SrMn4P2 (Cmmm, #65) / r2SCAN meta-GGA / net magnetization 0.00 Bohr magnetons per atom
BaCu2RhF8 (C2/m, #12) / r2SCAN+U / ΔEf -2.27 eV/atom
ordered Na0.2Li0.8Cl (C2/m, #12) / HSE06 hybrid DFT / calculated band gap Eg 7.38 eV
Bi2ScIrO8 (Cmmm) / r2SCAN meta-GGA / relative change in magnetic moment per unit volumetric strain, (dM/M)/(dV/V) 2.96 / inverse volume compressibility 131 GPa
C13H10CrO5 (P-1, #2) / r2SCAN+rVV10 shifted to the HSE06 gap / refractive index n at 13° from [100] (λ = 589 nm) 1.91 / refractive index at 589 nm at 25° to the c axis 1.93 / real part of the refractive index at 589 nm with the electric field 6° off the b axis 2.09
AgScSnSeS2 (Cmcm) / r2SCAN meta-GGA / G 22.4 GPa / tensile modulus 57.3 GPa / Poisson's ratio 0.28 / mass density 4.93 g cm⁻³ / inverse volume compressibility 36.1 GPa / universal anisotropy index A^U 2.1
ScNi9Zn2 (P4/mmm, #123) / r2SCAN meta-GGA / smallest nickel–nickel separation d_min 2.47 angstrom / Ni–Zn nearest-neighbor distance 2.48 angstrom / Sc–Ni nearest-neighbor distance 2.55 angstrom
Ca4Se3Cl2 (C2/m) / r2SCAN+rVV10 shifted to the HSE06 gap / energy at which direct absorption first reaches 1 per micrometre 4.06 eV / calculated absorption edge offset above Eg 0.40 eV / energy at which direct absorption first reaches 10 per micrometre 4.41 eV / coefficient of direct absorption for 589 nm light 0.00 per μm / η_max of an ideal 0.5 μm thick solar cell (direct transitions only) 0.0 %
La7NiPt4 (Cm, #8) / r2SCAN meta-GGA / ⟨V_Bader⟩(La) 25.7 Å³ / ⟨V_Bader⟩(Ni) 28.0 Å³ / ⟨V_Bader⟩(Pt) 35.3 Å³
C17H19ClN2O3 (C2, #5) / r2SCAN+rVV10 / average Bader charge of C 0.25 e / average Bader charge of H 0.15 e / average Bader charge of O -1.20 e / average Bader charge of N -1.37 e / average Bader charge of Cl -0.78 e
Y2ScAlN (P4/mmm, #123) / r2SCAN meta-GGA / calculated band gap Eg 0.00 eV
Zr2NiRhCu2In2 (P-4m2, #115) / r2SCAN meta-GGA / resistivity–mean free path product along the worst axis 15.5 ×10⁻¹⁶ Ω m²
La3SbTe2 (C2/c, #15) / r2SCAN+rVV10 / DOS at EF 0.52 per eV per atom
LaIrAl5 (P4/mmm, #123) / r2SCAN meta-GGA / atomic volume 19.4 Å^3/atom
La2NiAlO6 (C2/m, #12) / r2SCAN+U shifted to the HSE06 gap / refractive index at 589 nm at 57° to the c axis 2.38 / RI at 589 nm (along b) 2.57 / refractive index n at 23° from [100] (λ = 589 nm) 2.72
CaCu2In (Pmma, #51) / r2SCAN meta-GGA / Ca-3d N(EF) per eV per Ca atom 0.39 / Cu-3d N(EF) per eV per Cu atom 0.097 / In-5s N(EF) per eV per In atom 0.061 / In-5p N(EF) per eV per In atom 0.47
CsLiOsH6 (Cm, #8) / r2SCAN meta-GGA / electron effective mass along the b axis 0.13 m_0 / me* (3° from [001]) 33 m_0
potassium nickel phosphate (Pna21, #33) / r2SCAN+U / site-averaged Ni spin moment (incl. induced contributions) 2 Bohr magnetons
LiC5H3O4N2·H2O (P1, #1) / r2SCAN+rVV10 shifted to the HSE06 gap / real part of the refractive index at 589 nm with the electric field 53° off the b axis 1.45 / refractive index n at 37° from [100] (λ = 589 nm) 1.79 / refractive index at 589 nm at 27° to the c axis 1.99
potassium tetrachlorochromate(II) (P4/mmm, #123) / r2SCAN+U+rVV10 / net magnetization 0.00 Bohr magnetons per atom
Ca3Al2TiO8 (P21, #4) / r2SCAN shifted to the HSE06 gap / energy at which direct absorption first reaches 1 per micrometre 5.07 eV / calculated absorption edge offset above Eg 0.28 eV / energy at which direct absorption first reaches 10 per micrometre 5.36 eV / coefficient of direct absorption for 589 nm light 0.00 per μm / η_max of an ideal 0.5 μm thick solar cell (direct transitions only) 0.0 %
yttrium oxyorthogermanate (C2/c, #15) / r2SCAN meta-GGA / ⟨V_Bader⟩(Y) 12.8 Å³ / ⟨V_Bader⟩(Ge) 7.9 Å³ / ⟨V_Bader⟩(O) 15.9 Å³
Mg4Sb2O9 (P-1, #2) / r2SCAN meta-GGA / pressure coefficient of the band gap dE_g/dP 35.8 meV/GPa / calculated V(dE_g/dV) -5.38 eV / calculated derivative of the smallest direct gap with respect to ln V -5.68 eV / inverse volume compressibility 150 GPa
Ti6Sn2P (P-62m, #189) / r2SCAN meta-GGA / resistivity–mean free path product along the worst axis 42.8 ×10⁻¹⁶ Ω m²
Ca3Ni2Ge4 (C2/m, #12) / r2SCAN meta-GGA / elastic constant C11 98.6 GPa / elastic constant C12 50.2 GPa / elastic constant C13 42.1 GPa / elastic constant C22 152 GPa / elastic constant C23 30.5 GPa / elastic constant C33 127 GPa
bismuth niobate (Cmc21, #36) / r2SCAN meta-GGA / mh* along a 0.95 m_0 / c-axis hole mass mh,c 6.0 m_0 / hole effective mass along b 8.8 m_0
Y6Ge3SeS2 (C2/m) / r2SCAN meta-GGA / resistivity–mean free path product along the worst axis 73.7 ×10⁻¹⁶ Ω m²
Pb2SiSe4 (P21/c, #14) / r2SCAN+rVV10 shifted to the HSE06 gap / static refractive index n(0) 2.92 / high-frequency dielectric constant 8.52 / n(589 nm) 3.30 / Δn(λ → ∞) 0.092 / optical birefringence at 589 nm 0.124 / energy at which direct absorption first reaches 1 per micrometre 2.50 eV
Sr2TlN (Cmcm, #63) / r2SCAN+rVV10 / zz component of the Tl electric-field-gradient tensor in its principal axis system 29.1 ×10²¹ V/m² / Tl quadrupolar asymmetry parameter ηQ 0.19 / zz component of the N electric-field-gradient tensor in its principal axis system 1.55 ×10²¹ V/m² / N quadrupolar asymmetry parameter ηQ 0.58 / magnitude of the N quadrupole coupling constant 0.768 MHz / highest N NQR frequency 0.687 MHz
Y5PdSe4 (C2/m, #12) / r2SCAN meta-GGA / ⟨V_Bader⟩(Y) 16.1 Å³ / ⟨V_Bader⟩(Pd) 34.4 Å³ / ⟨V_Bader⟩(Se) 31.9 Å³
Cs2Cu2MgBr6 (C2/m, #12) / r2SCAN+rVV10 / magnitude of the Cu quadrupole coupling constant 57.8 MHz / highest Cu NQR frequency 28.9 MHz / zz component of the Mg electric-field-gradient tensor in its principal axis system 0.054 ×10²¹ V/m² / Mg quadrupolar asymmetry parameter ηQ 0.55 / magnitude of the Mg quadrupole coupling constant 0.257 MHz / highest Mg NQR frequency 0.073 MHz
ScAuIn2 (P4/mmm, #123) / r2SCAN meta-GGA / resistivity–mean free path product along the worst axis 13.0 ×10⁻¹⁶ Ω m²